Calculated properties

Calculations on AgAuAl2O4 (space group P-6m2) with r²SCAN yield a unit-cell edge length a of 2.890 Å and a cell length c of 12.24 Å. Calculations on a C_N center in K₂NiPbN₆O₁₂ (space group Fm3̄) (1 of 12 replaced) with HSE yield a unit-cell edge length a of 10.65 Å, an average distance from the dopant site to its 2 nearest neighbors of 1.218 Å and a change in average atomic volume of -0.839 %. With r²SCAN+rVV10, we obtain for MnCl₄ (manganese tetrachloride) (space group P2/c) a unit-cell edge length a of 5.951 Å, a lattice constant b of 6.909 Å and a cell length c of 5.821 Å. With GGA-PBEsol, we obtain for a (001) film of Ca2In2Bi3 (about 10 Å thick ({0001} on the underlying hexagonal axes)) a unit-cell edge length a of 5.089 Å, a lattice constant b of 8.382 Å, a mean nearest-neighbour distance of 3.096 Å and a thickness between the outermost atoms of 8.166 Å. With r²SCAN, we obtain for Sc substituting for Ta in MgTa2Pd9 (space group P4/mmm) (1 in 8) a unit-cell edge length a of 3.937 Å, a cell length c of 11.79 Å, an average distance from the dopant site to its 12 nearest neighbors of 2.805 Å and a change in average atomic volume of 0.207 %. With r²SCAN, we obtain for an I_Te center (site 2 of 8) in ordered Hg₀.₆₂₅Zn₀.₃₇₅Te (space group P1) (1 of 16 replaced) a unit-cell edge length a of 4.525 Å, a lattice constant b of 10.23 Å, a cell length c of 12.07 Å, an average distance from the dopant site to its 4 nearest neighbors of 3.156 Å and a change in average atomic volume of 1.902 %. With r²SCAN, we obtain for Ba substituting for Sr in SrRu2BGe2 (space group P4/mmm) (1 in 4) a unit-cell edge length a of 4.187 Å, a cell length c of 5.765 Å, an average distance from the dopant site to its 2 nearest neighbors of 2.924 Å and a change in average atomic volume of 1.881 %. With r²SCAN, we obtain for a K_Ba center (13-fold site) in Ba₅GaSi₂ (space group Fmmm) (1 of 20 replaced) a unit-cell edge length a of 11.99 Å, a lattice constant b of 12.09 Å, a cell length c of 17.14 Å, an average distance from the dopant site to its 13 nearest neighbors of 4.007 Å and a change in average atomic volume of -0.245 %. Calculations on a Ti_Ni center in Cu3Au-type MnNi₃ (1 of 24 replaced) with r²SCAN (remark: doubtful) yield a unit-cell edge length a of 3.565 Å, an average distance from the dopant site to its 12 nearest neighbors of 2.561 Å and a change in average atomic volume of 1.441 %. With r²SCAN+D3(BJ), we obtain for a Sb_Te center (site 2 of 2) in Pt₃Se₄Te₂ (space group R3) (1 of 8 replaced) a unit-cell edge length a of 6.663 Å, a cell length c of 15.33 Å, an average distance from the dopant site to its 3 nearest neighbors of 2.652 Å and a change in average atomic volume of -0.978 %. Calculations on a Sb_S center in ordered Mg₀.₅Hg₀.₅S (space group R3̄m) (1 of 14 replaced) with r²SCAN yield a unit-cell edge length a of 3.961 Å, a cell length c of 21.84 Å, an average distance from the dopant site to its 4 nearest neighbors of 2.833 Å and a change in average atomic volume of 2.681 %. With r²SCAN, we obtain for GaAlNAs (space group Pmn2₁) a unit-cell edge length a of 3.513 Å, a lattice constant b of 7.302 Å, a cell length c of 4.865 Å, a ρ_calc of 4.940 g/cm³, a mean nearest-neighbour distance of 2.052 Å and a separation of the closest pair of atoms of 1.924 Å.